Within GGA-PBEsol, a P dopant on a Ge site (PGe) (next to 4 Si) in Sn₂Si₅C₄Ge₃ (Cm) (dopant: P, 11.1%) is found to have a unit-cell edge length a of 11.84 Å, a cell parameter along the b axis of 3.402 Å, a lattice constant c of 10.88 Å, an average distance from the dopant site to its 4 nearest neighbors of 2.309 Å and a volume change per atom of -0.948 %.